Be12Nb (I4/mmm): theory against experiment

Lattice constant c. In the lab it is 4.258 Å (ThMn12 type) and 4.247 Å (X-ray diffraction). Calculations give 4.186 Å with r²SCAN.

Band gap. In the lab it is 0 eV (metallic, no gap). Calculations give 0.00 eV with GGA-PBE and 0.00 eV with r²SCAN.

Poisson's ratio. Experiment gives 0.291 (D2b, highly anisotropic compound). Calculations give 0.1 with r²SCAN.